{"formula": "MgCu2Ga", "sg": "P4/mmm", "xc": "SCAN", "remark": "doubtful: it relaxed to a cell whose proportions differ from the given one's by over 8%", "DOS within ~0.2 eV of EF [states/eV per atom]": 0.263, "average band velocity magnitude at EF [10⁵ m/s]": 11.03}
{"formula": "tetragonal Cd3Sn2SeTe4", "sg": "I4mm, #107", "xc": "HSE", "DOS within ~0.2 eV of EF [states/eV per atom]": 0.117}
{"formula": "rhombohedral Ba2PdCu", "sg": "R3m, #160", "xc": "r²SCAN", "DOS within ~0.2 eV of EF [states/eV per atom]": 0.841}
{"formula": "orthorhombic Hf3TaN4", "sg": "Pmm2, #25", "case": "uniaxially strained by +0.75% along [100]", "xc": "r²SCAN", "DOS within ~0.2 eV of EF [states/eV per atom]": 0.308, "strain energy per atom [meV atom⁻¹]": 1.010, "uniaxial tensile stress (negative in compression) [GPa]": 3.801}
{"formula": "FeNbF6", "sg": "Fm-3m", "xc": "WC", "DOS within ~0.2 eV of EF [states/eV per atom]": 0.603, "spin polarization near EF [%]": -100, "largest atomic spin magnetic moment [μB]": 3.527}
{"formula": "rhombohedral Cu5In", "sg": "R32, #155", "xc": "DFT-LDA", "DOS within ~0.2 eV of EF [states/eV per atom]": 0.294}
{"formula": "hexagonal HfZrPtN", "sg": "P-6m2, #187", "xc": "GGA-PBEsol", "DOS within ~0.2 eV of EF [states/eV per atom]": 0.767, "isotropic shear modulus μ (Hill approximation) [GPa]": 60.01, "Hill-averaged Young's modulus [GPa]": 163.9, "C11 [GPa]": 245.1, "C12 [GPa]": 161.6, "C13 [GPa]": 178.7}
{"formula": "trigonal ZrTi3O2S2", "sg": "P3m1, #156", "case": "in the ZrTi3C2S2 lattice", "xc": "r²SCAN", "DOS within ~0.2 eV of EF [states/eV per atom]": 0.675}
{"formula": "tetragonal Zn3SnS4", "sg": "P4/mmm, #123", "xc": "HISS", "DOS within ~0.2 eV of EF [states/eV per atom]": 0.086}
{"formula": "cubic NbCo2Zn", "sg": "Fm-3m, #225", "case": "+2.4% (001) biaxial strain", "xc": "HSE", "DOS within ~0.2 eV of EF [states/eV per atom]": 0.366, "spin polarization near EF [%]": -41.97, "largest atomic spin magnetic moment [μB]": 1.896}
{"formula": "hexagonal Zr3Ti3CuSe2", "sg": "P-62m, #189", "xc": "HISS", "DOS within ~0.2 eV of EF [states/eV per atom]": 0.367}
{"formula": "rhombohedral Nb2Ru3Co", "sg": "R-3m, #166", "case": "in the Nb2Fe3Co lattice", "xc": "r2SCAN-L", "DOS within ~0.2 eV of EF [states/eV per atom]": 1.005}
{"formula": "cubic CuAg", "sg": "Fd-3m, #227", "xc": "GGA-PBEsol", "remark": "doubtful", "DOS within ~0.2 eV of EF [states/eV per atom]": 0.314}
{"formula": "1T-SiTe2", "sg": "P-3m1", "case": "on the lattice of AsTe2", "xc": "r2SCAN+SOC", "DOS within ~0.2 eV of EF [states/eV per atom]": 0.571}
{"formula": "tetragonal SrGe3Si", "sg": "I4mm, #107", "xc": "HISS", "DOS within ~0.2 eV of EF [states/eV per atom]": 0.279}
{"formula": "tetragonal BaAgGe3", "sg": "I4mm, #107", "xc": "rev-vdW-DF2", "DOS within ~0.2 eV of EF [states/eV per atom]": 0.310}